We ran HSE06 on Hf-site Nb in BaHfS3 (Cmmm, orthorhombic) (on 1 of 6 sublattice sites) (remark: doubtful: it includes the strain energy of another functional's geometry) and found that its substitution energy E_sub is 2.3 eV. When C-site O (site 2 of 3) in Ti4W4C5 (R3m, rhombohedral) (on 1 of 10 sublattice sites) is calculated with LDA (remark: doubtful: it includes the strain energy of another functional's geometry), the substitution energy E_sub is -2.6 eV.